{"formula": "calcium palladium silicide (Ca₂Pd₃Si)", "sg": "R3̄m", "case": "point defect Ge_Si, 1 out of 4", "xc": "PET-MAD-S 1.6 (machine-learned potential)", "substitution energy [eV]": 0.15}
{"formula": "intermetallic VNi", "sg": "P4/nmm", "case": "(100) surface plane, film thickness 8.8 Å", "xc": "MVS", "density of states within about 0.2 eV of the Fermi energy [states/eV per atom]": 1.218}
{"formula": "copper tantalum oxide (CuTa₂O₆)", "sg": "P1̄", "xc": "PET-OMat-S (machine-learned potential)", "isotropic shear modulus μ (Hill approximation) [GPa]": 54.74, "Young's modulus (Voigt–Reuss–Hill average) [GPa]": 139.7, "highest Gamma-point phonon wavenumber of the calculated cell [cm⁻¹]": 830.8, "νH": 0.276, "longitudinal wave speed cL in a polycrystal [km s⁻¹]": 4.866, "vt (polycrystal) [km s⁻¹]": 2.705}
{"formula": "yttrium tungsten nitride (YWN₃)", "sg": "Ama2", "case": "(100) surface plane, film thickness 3.7 Å", "xc": "r²SCAN+SOC", "remark": "doubtful: it includes the strain energy of another functional's geometry", "specific surface energy [J/m²]": 1.29}